Computed values

Q: What does r²SCAN give for Au4La (I4/mmm)?
A: The imaginary part of the interband dielectric function at 3 eV is 6.7 and the imaginary part of the interband dielectric function at 5 eV is 6.7.

Task: estimate the r²SCAN result for Ir4FeY2B4 (Fmmm).
Answer: mean imaginary dielectric constant ε₂ due to interband transitions at wavelengths of 800 to 2500 nm 21